DFT results

We ran DFT (r2SCAN) on half-Heusler SnPtTi and found that its bulk modulus is 151 GPa.

We ran r2SCAN+rVV10 on leiteite zinc metaarsenite and found that its bulk modulus is 40 GPa.

When V2SiO5 [I41/amd] is calculated with DFT (r2SCAN), the bulk modulus is 201 GPa.

When Fe2Ni5Ga intermetallic [Cmmm] is calculated with DFT (r2SCAN), the bulk modulus is 191 GPa.

When sarcopside-type nickel phosphate [P21/c] is calculated with r2SCAN+U, the bulk modulus is 113 GPa.

When LiMn4O8 (lithium manganese oxide) [P212121] is calculated with r2SCAN+U, the bulk modulus is 120 GPa.

When TiTcGa intermetallic [P-3m1] is calculated with DFT (r2SCAN), the bulk modulus is 179 GPa.

When Zr4NiZn intermetallic [I422] is calculated with DFT (r2SCAN), the bulk modulus is 114 GPa.

We ran DFT (r2SCAN) on Mg2CdZnS4 [Pmn21] and found that its bulk modulus is 64 GPa.

We ran DFT (r2SCAN) on Ba7Hg31 intermetallic [P-6m2] and found that its bulk modulus is 33 GPa.

When Ag20Au15Ga [Pmm2] is calculated with DFT (r2SCAN), the bulk modulus is 122 GPa.

We ran DFT-PBEsol on C15 Ir2Y [Fd-3m] and found that its bulk modulus is 219 GPa.